DFT results

With r2SCAN, we obtain for a (101)-oriented tetragonal TiRh4Zn2Al surface in #123 (terminated by half a plane of Zn, with 2 Rh beneath) a work function φ of 4.46 eV.
Calculations on a (110)-oriented tetragonal MgCdZn2Se4 surface in #121 (Zn2Se2-terminated, with MgCdSe2 beneath, from the bulk band edges) with r2SCAN+rVV10 yield an IP of 6.28 eV.
Calculations on strontium diffusion via vacancies in trigonal Sr5Nb4O15 in #165 (ion charge: 2, path: the easiest) with HSE06 on a learned potential's paths yield a migration barrier of 0.50 eV.
With r2SCAN+rVV10, we obtain for an electron trapped by its own lattice distortion in monoclinic Ag2Al2Te3Se in #5 (remark: no self-trapped carrier was found) a polaron binding energy of 0.00 eV.
Calculations on the (011) surface of La2NCl3 in Ibam (ending in La over Cl, from the bulk band edges) with HSE06 yield an IP of 5.43 eV.
Calculations on the (111) surface of Li4PbO4 in Cmcm (ending in O over 3 Li) with r2SCAN yield an outward relaxation of surface O atoms relative to the slab center of 0.01 Å.
Calculations on lanthanum-site zirconium (Zr_La) in orthorhombic lanthanum(III) selenite (La2(SeO3)3) in #62 (under the most favorable growth conditions for the defect) with r2SCAN with HSE06 band edges yield a formation energy in the +1 charge state with the Fermi level at the valence band maximum of -0.35 eV, a formation energy in the 0 charge state with the Fermi level at the valence band maximum of 2.71 eV, a formation energy in the -1 charge state with the Fermi level at the valence band maximum of 5.34 eV, a formation energy in the -2 charge state with the Fermi level at the valence band maximum of 9.34 eV and a formation energy in the -3 charge state with the Fermi level at the valence band maximum of 12.94 eV.
With r2SCAN, we obtain for a randomly substituted solid solution of CuAlxB1−xSe2 (x = 0.25) in #122 a cell volume per atom of 18.0 A^3/atom.
Calculations on a vacant potassium site (Va_K) in triclinic K3AlP2 in #2 (2i, frac. coords. 0.33 0.62 0.48, growth conditions minimizing the defect's E_form) with r2SCAN+rVV10 with HSE06 band edges (remark: further charges may be stable) yield a ΔH_f (E_F = E_VBM + E_g/2) of 0.48 eV.
Calculations on interstitial Ca in SrCa2P2 in P-3m1 (in the growth that favours it most) with r2SCAN+rVV10 with HSE06 band edges (remark: further charges may be stable) yield a ΔH_f (E_F = E_VBM + E_g/2) of -0.09 eV.
Calculations on a beryllium–lithium defect pair (Be_i–Li_Ga) in gallium mononitride (GaN) with HSE06 (remark: Li_Ga–Be_i(0) can rearrange into a lower defect; Li_Ga–Be_i(0) is lower with its parts further apart; Li_Ga–Be_i can rearrange into a lower defect) yield an E_b (positive means attraction) for Li_Ga′′ + Be_i^•• -> (Li_Ga-Be_i)^× of 3.74 eV.
With r2SCAN, we obtain for a randomly substituted solid solution of HfxZr1−xO2 (x = 0.9) in #61 a cell volume per atom of 11.1 A^3/atom.
Calculations on a (0001)-oriented rhombohedral Bi2SeS2 surface in #166 (S-terminated, with Bi beneath) with r2SCAN+rVV10 yield an E_surf of 0.14 J m-2.
Calculations on the (111) surface of cubic Zr2C in Fd-3m (ending in 4 Zr over 3 C) with r2SCAN yield a work function φ of 4.47 eV.
Calculations on nitrogen-site oxygen (O_N) in tetragonal thorium nitride iodide (ThNI) in #129 (under the most favorable growth conditions for the defect) with r2SCAN+rVV10 with HSE06 band edges yield a ΔH_f (E_F = E_VBM + E_g/2) of -1.44 eV.
Calculations on a (101)-oriented orthorhombic LaRh3Si2 surface in #74 (terminated by half a plane of Rh, with 2 Si beneath) with r2SCAN yield an outward relaxation of surface Rh atoms relative to the slab center of -0.31 Å.
Calculations on a (110)-oriented tetragonal Fe3S surface in #82 (terminated by 2 Fe, with S beneath) with r2SCAN yield an average surface stress (f_xx + f_yy)/2 (positive in tension) of 2.3 N/m.
With r2SCAN, we obtain for a (1-20)-oriented triclinic Gd4Hf3O12 surface in #2 (O-terminated, with O, O and O beneath) an outward relaxation of surface O atoms relative to the slab center of -0.40 Å.
Calculations on oxygen-site nitrogen (N_O) in tetragonal Ba2HfTiO6 in #99 (crystallographic site 1b, atomic coordinates (0.5, 0.5, 0.96)) with HSE06 (remark: further charges may be stable) yield a (3+/2+) CTL above the VBM of 1.17 eV, a (3+/2+) CTL below the CBM of 2.88 eV, a (2+/-) CTL above the VBM of 1.63 eV and a (2+/-) CTL below the CBM of 2.43 eV.
Calculations on selenium-site arsenic (As_Se) in monoclinic Na3SiSe4 in #14 (atomic position 4e: 0.48, 0.15, 0.22) with r2SCAN+rVV10 with HSE06 band edges yield a number of unpaired electrons per defect of charge +1 of 0.00, a number of unpaired electrons per defect of charge 0 of 1 and a number of unpaired electrons per defect of charge -1 of 0.00.
With r2SCAN, we obtain for a (121)-oriented orthorhombic Sc3Ni4Si4 surface in #71 (Ni-terminated, with Si beneath) an outward relaxation of surface Ni atoms relative to the slab center of -0.24 Å.
Calculations on a vacant oxygen site (Va_O) in orthorhombic CaZr2TeO8 in #65 (Wyck. 4i, x/a = 0, y/b = 0.32, z/c = 0) with HSE06 (remark: further charges may be stable) yield a (2+/0) CTL above the VBM of 2.90 eV and a (2+/0) CTL below the CBM of 1.03 eV.
With r2SCAN on a learned potential's paths, we obtain for aluminum diffusion via vacancies in orthorhombic InAlN2 in #33 (ion charge: 3, path: the easiest that leads in all three directions) an E_m (3D) of 3.26 eV.
With r2SCAN+U, we obtain for a (001)-oriented monoclinic Mg2NiTa2O8 surface in #15 (terminated by half a plane of O, with O, half a plane of O and O beneath, from the bulk band edges) an electron affinity χ of 3.35 eV.
Calculations on antisite sodium on the rubidium sublattice (Na_Rb) in orthorhombic RbNa2BO3 in #59 (under the most favorable growth conditions for the defect) with r2SCAN with HSE06 band edges yield a formation energy in the 0 charge state with the Fermi level at the valence band maximum of 0.31 eV and a formation energy in the -1 charge state with the Fermi level at the valence band maximum of 5.18 eV.
Calculations on magnesium-site nickel (Ni_Mg) in cubic MgCd3O4 in #215 with r2SCAN with HSE06 band edges (remark: further charges may be stable) yield a (+/0) CTL above the VBM of 1.80 eV and a (+/0) CTL below the CBM of 0.03 eV.
Calculations on a fluorine–fluorine defect pair (F_i–F_O) in cubic diindium trioxide with HSE06 yield a spin magnetic moment in the +1 charge state of 1 Bohr magnetons and a spin magnetic moment in the 0 charge state of 0 Bohr magnetons.
With r2SCAN, we obtain for a (110)-oriented cubic Mg4Rh7P6 surface in #229 (terminated by half a plane of Rh, with 2 P beneath) a work function φ of 4.57 eV.
Calculations on thulium-site magnesium (Mg_Tm) in pyrochlore thulium dititanate (under the most favorable growth conditions for the defect) with r2SCAN with HSE06 band edges yield a ΔH_f (E_F = E_VBM + E_g/2) of 0.34 eV.
With r2SCAN with HSE06 band edges, we obtain for arsenic-site oxygen (O_As) in tetragonal zinc diarsenide (ZnAs2) in #96 (Wyckoff site 8b, x = 0.0, y = 0.98, z = 0.87, growth conditions minimizing the defect formation energy) a formation energy in the +1 charge state with the Fermi level at the valence band maximum of 1.74 eV, a formation energy in the 0 charge state with the Fermi level at the valence band maximum of 2.37 eV and a formation energy in the -1 charge state with the Fermi level at the valence band maximum of 3.26 eV.
Calculations on a (010)-oriented monoclinic Hf4AlSi4 surface in #12 (Hf4AlSi4-terminated, with Hf4AlSi4 beneath) with r2SCAN yield an average surface stress (f_xx + f_yy)/2 (positive in tension) of 2.5 N/m.
Calculations on a vacancy–boron defect pair (Va_Al–B_Al) in aluminium nitride (AlN) with HSE06 (remark: B_Al–v_Al can rearrange into a lower defect; another spin is within 0.1 eV) yield a spin magnetic moment in the +1 charge state of 0 Bohr magnetons and a spin magnetic moment in the 0 charge state of 3 Bohr magnetons.